Simulation summary

PdTi₂Zn (110) in #99, 9.0 Å film / PBEsol / work function φ 4.40 eV
MoNi4 in I4/m, (110) surface, 8.1 Å film / PBE / ⟨d_NN⟩ 2.470 Å / geometric slab thickness excluding atomic radii 7.038 Å / minimum nearest-neighbour distance 2.454 Å
CoFeNi₄Pt₆ in #139 / r2SCAN / average DOS within approximately ±0.4 eV of the Fermi level 0.897 states/eV per atom / near-E_F spin polarization -56.13 % / largest atomic spin magnetic moment 3.307 μ_B
Sc3TaO7 in C2221 / PBE / formation energy from the elements -3.27 eV/atom
NbO₅Ta (010) in #11, 5.8 Å film / PBE / IP 6.19 eV
TaW in Cmmm / PET-MAD-S 1.6 (machine-learned potential) / formation energy from the elements -0.06 eV/atom
BrClK₂ in #166, neutral Br vacancy (V_Br), 28-atom cell / RPBE / net magnetic moment of the simulation cell (spin only) 0.962 μ_B / largest atomic spin magnetic moment 0.129 μ_B
L12 Ag3Au in Pm-3m, neutral B interstitial, 32-atom cell, Au-rich / PET-OMAD-S (machine-learned potential) / formation enthalpy 1.90 eV
AlAs₄GaIn₂ (010) in #8, 10.4 Å film / PBE / CBM depth below vacuum 4.15 eV
CuPSr in #194, Cd on the Cu site (Cd_Cu), 12.5% Cd / r2SCAN / unit cell dimension a 4.128 Å / lattice parameter c 8.658 Å / average nearest-neighbor distance at the 3-coordinate dopant site 2.519 Å / per-atom volume change ΔV/V_0 2.732 %
PdSSe in #14 / PBEsol / V/N 20.2 Å³ per atom
WN in P63mc, (10-10) surface, 9.9 Å film / PBE (remark: doubtful: it includes the strain energy of another functional's geometry) / specific surface energy 0.88 J/m^2